Computed values

Q: What does DFT-PBEsol give for Fe substituting for Si in high-pressure clinoenstatite (MgSiO3) (space group C2/c) (25% Fe)?
A: The total spin magnetic moment of the cell is 4 μB and the max. atomic spin moment m$_{s}$ is 2.810 μB.

Q: What does DFT-r2SCAN give for a Pb dopant on a vanadium site in corundum-type V$_{2}$O$_{3}$ (substitution level 1/16) (remark: doubtful: two programs disagree under PBEsol)?
A: The total spin magnetic moment of the cell is 29 μB.

Q: What does DFT-r2SCAN give for a Ge dopant on an Al site (site 2 of 2) in defect chalcopyrite HgAl$_{2}$S$_{4}$ (substitution level 1/16)?
A: The total spin magnetic moment of the cell is 1 μB and the max. atomic spin moment m$_{s}$ is 0.190 μB.

Task: estimate the DFT-PBEsol result for a Sb dopant on a Te site (site 1 of 5) in magnesium cadmium zinc telluride (Mg$_{2}$Cd$_{2}$ZnTe$_{5}$) (space group Cm) (substitution level 1/15) (remark: doubtful: the moment doesn't fit the electron count, so bands are partly filled on this k-mesh).
Answer: total spin magnetic moment of the cell 0.555 μB and max. atomic spin moment m$_{s}$ 0.127 μB